* Ti(NH)I4* dissociation into TiI4* and NH* on the N/Ti-terminated TiN(100) surface: harmonic transition-state theory on optB88-vdW//rev-vdW-DF2 (remark: the same calculation in rev-vdW-DF2 missed its lab check on barriers; the saddle has no imaginary mode on a rigid slab) log10 of the rate constant of the forward reaction in s⁻¹ at 200 °C -10.1, log10 of the rate constant of the forward reaction in s⁻¹ at 300 °C -6.2, log10 of the rate constant of the forward reaction in s⁻¹ at 400 °C -3.5
* gas-phase reaction BiH2(OEt) → BiH2 + OEt: a collision-limit estimate on ωB97M(2)//PBE0-D3(BJ) (remark: not checked against measurements) log₁₀ of the upper-bound high-pressure-limit rate coefficient in s⁻¹ at 200 °C -7.1, log₁₀ of the upper-bound high-pressure-limit rate coefficient in s⁻¹ at 300 °C -2.6, log₁₀ of the upper-bound high-pressure-limit rate coefficient in s⁻¹ at 400 °C 0.6
* amorphous Al2O3 with 0.9 oxygen atoms per nm² of its clean surface exchanged for fluorine at 2 F per O, reaction O(surface) + F2(g) → 2 F(surface) + 1/2 O2(g), 1.11 nm² cell: r²SCAN+rVV10 (remark: not checked against measurements; a rebuilt layer, which a real surface needn't reach; one patch of a glass that a learned potential made; the slab may be too thin) mean reaction energy between zero coverage and this coverage -6.39 eV
* wurtzite ZnO in P63mc, As on O's site, neutral, 1 unpaired electron, 1e20 defects/cm³, averaged over directions: r²SCAN + T-matrix and Boltzmann transport (remark: this method missed its lab check; leaves out scattering by the defect's spin or reorientation) κ_L (300 K, defect mass perturbation only) 42.3 W m-1 K-1, lattice thermal conductivity at 300 K with defect scattering from force-constant changes only 26.1 W m-1 K-1
* aqueous half-reaction [Cu(OH)2(H2O)3] + e⁻ ⇌ [Cu(OH)2]⁻ + 3 H2O: PBE0-D3(BJ)/SMD//B3LYP-D4 with 12 explicit outer waters (remark: the method's mean absolute error on like measurements is 0.19 V) standard redox potential (vs. SHE) 0.09 V
* WF2Cl⁻ + Cl dissociation channel of electron attachment to an isolated WF2Cl2 molecule: ωB97M-V//ωB97X-D3(BJ) (remark: not checked against measurements) thermodynamic threshold (T = 0 K) 2.39 eV
* a-InGaZnO4 obtained at a quenching rate of 270 K ps⁻¹, O atom (bonded to 1 In, 1 Ga and 1 Zn at 1.83 to 2.13 Å), defect-free, quenched sample 1: r²SCAN (remark: such values missed their lab check; a learned potential made the glass) oxygen-17 quadrupolar coupling C_Q 5.24 MHz, quadrupole asymmetry parameter η 0.62
* V_O + 2 H near the a-HfO2/a-InGaZnO4 interface, 0.0 Å into the amorphous HfO2 from interface 1: r²SCAN (remark: one site in one model; includes a wider rearrangement of the stack; a lower structure may be missing; the passivant doesn't stay bonded at the defect; its depth differs with its charge; not checked against measurements) DFT reaction energy of passivation against H2 molecules, E_F at mid-gap in amorphous InGaZnO4 (negative values exothermic) -3.12 eV
* Si(111) with one F bonded to every outermost Si atom, etch step (*Si)3Si• + Br2(g) → (*Si)3SiBr + Br(g) (the dangling bond taking Br from Br2), 1.15 nm² cell: r²SCAN+rVV10 (remark: not checked against measurements) energy to desorb the gaseous product 0.25 eV
* (0001) face of beta-Si3N4 carrying 6.0 NH2 sites and 6.0 NH sites per nm², band of the symmetric N-H stretch of weakly hydrogen-bonded NH2 bonded to Si (2 modes per cell) at the reacting site after the step Mo(CO)6 → Mo(CO)5* + CO, 1.5 nm² cell: PBEsol (remark: not checked against measurements; the product may have lower forms) IR intensity per cell with the field normal to the surface 1.2 km/mol
* breakup of the free negative ion GeH2F⁻ into GeH2⁻ and F fragments: ωB97M-V//ωB97X-D3(BJ) (remark: not checked against measurements) 0 K dissociation energy 5.19 eV
* Ti2AlC in P63/mmc, Mo on Ti's site: PBEsol on r²SCAN geometries (remark: not checked against measurements) Mo impurity formation energy, referenced to bulk Mo and bulk Ti 0.56 eV
* Ni2Si (dinickel silicide) in Pnma, orthorhombic, W on the Ni site (WNi), the 4c Ni site whose nearest neighbor is Si at 2.29 Å: r²SCAN Ω_rel (supercell size: 192 sites) 8.0 Å^3, distance from the point-defect atom to the closest silicon atom 2.43 angstrom, off-center displacement of the W defect atom 0.12 angstrom, Q_Bader(W), defect atom 0.27 e
* aqueous half-reaction [Cu(OH)4]⁻ + e⁻ ⇌ [Cu(OH)4]²⁻: ωB97M-V/SMD//B3LYP-D4 with 12 explicit outer waters (remark: the method's mean absolute error on like measurements is 0.19 V) standard redox potential (vs. SHE) 1.34 V
* wurtzite-structure AlN containing 12.5 at.% boron and 12.5 at.% lanthanum relative to total cations, stress-free, one quasi-random Al36B6La6N48 cell: r²SCAN+rVV10 density 3.925 g/cm3, effective polar phonon frequency perpendicular to the c axis 486 cm^-1, effective frequency of polar phonons polarized along c 483 cm^-1
* one added water molecule (whole or as two hydroxyls) in amorphous In-Ga oxide (In:Ga = 3:1), at a site beside a void where it rests at charge 0 as two hydroxyls, with O bonded to Ga at 1.95 Å, In at 2.14 Å, In at 2.30 Å, and O bonded to Ga at 1.88 Å, In at 2.24 Å, Fermi level at the conduction band minimum, against water vapour: HSE06 (remark: a learned potential made the glass; not checked against measurements, and a related check on crystals missed; without dispersion; one site in one model; includes a lasting rearrangement of the glass) defect formation energy, q = 0 -0.86 eV
* an adlayer of N(CH3)3 on Al-terminated D023-ZrAl3(110), 1.47 nm² cell: rev-vdW-DF2 work function at a coverage of 2.7 per nm² 2.17 eV, q_Bader per adsorbate (average, 2.7 nm⁻²) -0.16 e
* normal O site near the interface of an amorphous Al2O3 film on amorphous InGaZnO4, 3.2 Å into the amorphous Al2O3 from interface 1, total charge +1, reaction: O-H → H on another O, sought towards the channel's middle: HSE06 (remark: one path at one site in one model; the products have a lower arrangement; not checked against measurements) reverse activation energy 0.73 eV, reaction energy 0.08 eV
* polar orthorhombic (Pca21) Hf0.5Zr0.5O2 with Te on 6.25% of the cation sites, stress-free, one quasi-random Hf15Zr15Te2O64 cell, uniform polarization reversal with oxygen crossing the cation planes, through Pbcm: LDA (remark: not checked against measurements) ferroelectric switching energy barrier 158.4 meV per formula unit, total energy change on polarization reversal with the dopant configuration frozen 0.5 meV per formula unit, c-axis spontaneous polarization, half the polarization change on switching 70.0 μC cm⁻²
* amorphous AlOF, reaction Al* + 3 F* + 2 Sn(acac)2(g) → Al vacancy + AlF(acac)2(g) + 2 SnF(acac)(g) at a top Al atom (originally bonded to 4 F and 2 O), in a rebuilt form of the surface, 1.39 nm² cell: HSE06-D3(BJ)//r²SCAN+rVV10 (remark: r2SCAN+rVV10 missed its lab check on which materials etch; one site of one small amorphous model) overall energy of reaction per atom etched 3.72 eV
* zinc-blende Ge0.5Si0.5 in F-43m, cubic, As on the Ge site (AsGe), with the pure elements as reservoirs: r²SCAN with HSE06 band edges (remark: not checked against measurements) formation energy (E_F = E_g/2) 0.33 eV, stable charge state q at midgap E_F 1 e
* 2H-molybdenum disulfide, Bi on the Mo site (BiMo): HSE06 (remark: this method missed its lab check) q_max (stable charge states) 0.00 e
* Ni substituting for one Cu atom at a depth of 5.4 Å in Cu(100): r²SCAN+rVV10 on rescaled rev-vdW-DF2 geometries (remark: the same calculation in rev-vdW-DF2 missed its lab check on pure metals) energy of substituting an atom from ferromagnetic solid nickel for copper, with the removed atom going to solid copper 0.03 eV
* anatase polymorph of TiO2 with 1 Al and 1 V incorporated substitutionally at Ti sites for every 8 formula units, lowest arrangement found, stress-free, space group P2, the ideal anatase cell's axes a ≤ b, single domain at 0 K and fixed strain: r²SCAN+rVV10 with PBEsol's Born charges and ε∞ (remark: this method missed its lab check; functionals disagree on whether it's polar; seems to include a switch that may be irreversible; the cell is polar, so this may be a frozen ferroelectric's response) relative permittivity ε_r in the b direction from the D–E chord between ±1 MV/cm 98.8, polarisation response to a 1 MV/cm field along b, in the less polarisable sense 4.78 μC cm⁻², stored energy density ∫E dP from 0 to 1 MV/cm along b, on the stiffer side of the P–E curve 2.27 J/cm³, field-induced polarization at 1 MV/cm along b in the softer sense 12.53 μC cm⁻², energy-storage density W at E = 1 MV/cm (E ∥ b, softer polarity) 4.14 J/cm³